Computed values

r²SCAN run on CsTa68S8 in P4/mmm finished: ρ = 14.08 g/cc, energy relative to the most stable decomposition products = 23 meV per atom, cohesive energy per atom = 7.57 eV per atom, total DOS at the Fermi energy = 0.97 per eV per atom
r²SCAN run on Ti3Mn3AlSi2 in P-62m finished: magnetic moment per atom = 0.75 μ_B/atom
r²SCAN+U run on Ti4VO8 in P1 finished: magnetic moment per atom = 0.00 μ_B/atom
r²SCAN run on CuBO2 in I-42d finished: ΔE_f = -1.60 eV per atom
r²SCAN run on TiFe3Co8Ge4 in Pm-3m finished: modulus of elasticity in shear = 102 GPa, E-modulus = 263 GPa
r²SCAN run on CaNi2As2 in I4/mmm finished: bulk modulus = 93 GPa
PBEsol run on Y4Sc3S8 in I4/mmm finished: ρ = 4.07 g/cc, energy relative to the most stable decomposition products = 29 meV per atom, total DOS at the Fermi energy = 0.37 per eV per atom
r²SCAN run on Rh2FeIn in Fm-3m finished: mean atomic volume = 14.9 Å3/atom
r²SCAN run on witherite (BaCO3) in Pnma finished: bulk modulus = 54 GPa; vs measured: bulk modulus 50 GPa (witherite, diamond-anvil direct volume measurement)
r²SCAN+rVV10 run on hexagonal YGaO3 in P63cm finished: bulk modulus = 178 GPa
an optimally tuned hybrid (PBE-based, with a spin-orbit correction) run on rooseveltite (BiAsO4) finished: calculated lowest direct band gap minus fundamental band gap from the optimally tuned hybrid = 0.11 eV
GW (G₀W₀@r²SCAN) run on BeSiN2 in P212121 finished: calculated VBM–CBM gap = 7.86 eV